Q: What does HSE06 + SOC give for orthorhombic Cd4OS3 [Pmn21, #31]?
A: The relaxation-time-normalized electrical conductivity of the undoped crystal parallel to the a axis at 900 K is 0.00011 ×10¹⁸ per Ω m s, the b-axis electrical conductivity per relaxation time σ/τ of the undoped material at 900 K is 0.00011 ×10¹⁸ per Ω m s and the intrinsic σ/τ along c at 900 K is 0.00012 ×10¹⁸ per Ω m s.

Q: What does HSE06 + SOC give for rhombohedral Bi3InSe6 [R3m, #160]?
A: The intrinsic σ/τ along c at 300 K is 0.0017 ×10¹⁸ per Ω m s, the intrinsic σ/τ along c at 600 K is 0.047 ×10¹⁸ per Ω m s and the intrinsic σ/τ along c at 900 K is 0.14 ×10¹⁸ per Ω m s.

Task: estimate the HSE06 + SOC result for Ba5SrTe6 [C2/m].
Answer: intrinsic σ/τ along the most conductive axis at 900 K 3.2e-05 ×10¹⁸ per Ω m s, σ/τ (no doping, second principal direction, T = 900 K) 3.2e-05 ×10¹⁸ per Ω m s and undoped electrical conductivity normalised by relaxation time τ (third principal axis, 900 K) 3.1e-05 ×10¹⁸ per Ω m s

Task: estimate the HSE06 + SOC result for monoclinic Al2Se5 [C2/m, #12].
Answer: intrinsic electrical conductivity divided by the relaxation time at 900 K 5.2e-05 ×10¹⁸ per Ω m s

Q: What does r²SCAN + SOC give for Bi4Te3Se3 [R3m] (remark: The undoped crystal's own electrons and holes change the coefficient by 10 μV/K or more up to 10¹⁹ per cm³ at 300 K, up to 10²⁰ at 600 K and up to 10²⁰ at 900 K, and the second set's often at heavier doping and lower temperature too. Those values hang on the gap, and on giving electrons and holes the same relaxation time. r2SCAN usually makes a gap too narrow. HSE06 gives these bands a gap of 0.17 eV)?
A: The intrinsic electrical conductivity divided by the relaxation time at 300 K is 0.17 ×10¹⁸ per Ω m s.

Q: What does r²SCAN + SOC give for BaYAgS3 [Cmcm]?
A: The relaxation-time-normalized electrical conductivity of the undoped crystal parallel to the a axis at 900 K is 3.7e-05 ×10¹⁸ per Ω m s, the b-axis electrical conductivity per relaxation time σ/τ of the undoped material at 900 K is 1.7e-05 ×10¹⁸ per Ω m s and the intrinsic σ/τ along c at 900 K is 1.8e-05 ×10¹⁸ per Ω m s.

Q: What does HSE06 + SOC give for monoclinic C2H6Ag2N12 [C2/c, #15] (remark: The electrons are so heavy that they may hop rather than move in bands, which the calculation assumes)?
A: The intrinsic electrical conductivity divided by the relaxation time at 900 K is 0.00021 ×10¹⁸ per Ω m s.

Q: What does HSE06 + SOC give for tetragonal Sr3BN3 [P4/mmm, #123]?
A: The relaxation-time-normalized electrical conductivity of the undoped crystal parallel to the a axis at 600 K is 1.8e-05 ×10¹⁸ per Ω m s and the intrinsic σ/τ along c at 600 K is 2e-05 ×10¹⁸ per Ω m s.

Task: estimate the r²SCAN + SOC result for ZrSe2 [P63mc] (remark: The undoped crystal's own electrons and holes change the coefficient by 10 μV/K or more up to 10¹⁸ per cm³ at 600 K and up to 10¹⁹ at 900 K, and the second set's often at heavier doping and lower temperature too. Those values hang on the gap, and on giving electrons and holes the same relaxation time. r2SCAN usually makes a gap too narrow. HSE06 gives these bands a gap of 0.92 eV).
Answer: intrinsic electrical conductivity divided by the relaxation time at 300 K 4.3e-05 ×10¹⁸ per Ω m s

Q: What does r²SCAN + SOC give for orthorhombic BaLaCuS3 [Pnma, #62] (remark: The undoped crystal's own electrons and holes change the coefficient by 10 μV/K or more up to 10¹⁸ per cm³ at 900 K, and the second set's often at heavier doping and lower temperature too. Those values hang on the gap, and on giving electrons and holes the same relaxation time. r2SCAN usually makes a gap too narrow)?
A: The intrinsic electrical conductivity divided by the relaxation time at 600 K is 2.8e-05 ×10¹⁸ per Ω m s.

Q: What does HSE06 + SOC give for rhombohedral Ge3As2Te6 [R3m, #160]?
A: The intrinsic σ/τ along c at 300 K is 8.8 ×10¹⁸ per Ω m s, the intrinsic σ/τ along c at 600 K is 11 ×10¹⁸ per Ω m s and the intrinsic σ/τ along c at 900 K is 13 ×10¹⁸ per Ω m s.

Task: estimate the HSE06 + SOC result for rhombohedral CaMgTe2 [R-3m, #166].
Answer: intrinsic electrical conductivity divided by the relaxation time at 900 K 1.4e-05 ×10¹⁸ per Ω m s